We ran PBEsol on HSE06 geometries on Pt on Hf's site in HfZrO4 [Pc] (polar orthorhombic phase, Hf and Zr in alternate (001) planes, charge -1, spin 1/2, about C1 symmetry, nucleus: Zr with 7 O at 2.03 to 2.28 Å, 3.22 Å from the atom with the most spin) (remark: hardly checked against measurements for such a metal; the isotropic part is numerically unsure by about 3 MHz; the isotropic part lacks core polarization) and found that its isotropic ⁹¹Zr hyperfine coupling a is 3.19 MHz.
When Nb on Zr's site next to Y on Zr's site in monoclinic ZrO2 [P21/c] (charge -1, spin 1/2, about C1 symmetry, nucleus: Zr with 7 O at 2.05 to 2.28 Å, 3.42 Å from the atom with the most spin) is calculated with HSE06 (remark: hardly checked against measurements for such a metal; the isotropic part is numerically unsure by about 3 MHz; the isotropic part lacks core polarization), the isotropic ⁹¹Zr hyperfine coupling a is -10.9 MHz.